Computed values

## Ac2SiBr2 (space group P-3m1)
rev-vdW-DF2 results
V/N: 35.9 Å^3/atom

## TaTiSi4 (space group P2/c, no. 13), +1.5% biaxial strain in the (100) plane
r2SCAN results
V/N: 14.5 Å^3/atom

## Ir8Li3MgGe4 (space group I4/mmm, no. 139)
r2SCAN+SOC results
V/N: 13.3 Å^3/atom

## ZnSnGePAs (space group P1, no. 1)
PET-MAD-S 1.6 (machine-learned potential) results
V/N: 21.9 Å^3/atom

## CuHf (space group Pm-3m, no. 221)
SevenNet-l3i5 (machine-learned potential) results
V/N: 16.9 Å^3/atom

## Hf4Ni3Zn (space group P4/mmm, no. 123)
SevenNet-l3i5 (machine-learned potential) results
V/N: 16.6 Å^3/atom

## GeBi2Se2Te2 (space group R-3m), at 4 GPa
r2SCAN+rVV10 results
V/N: 26.1 Å^3/atom

## Hf2TiIrO8 (space group C2/m, no. 12), -1.5% biaxial strain in the (001) plane
PBEsol results
V/N: 11.4 Å^3/atom